{"formula": "triclinic MgSn2F6", "sg": "P-1", "xc": "r2SCAN", "volume [Å³/atom]": 20.1}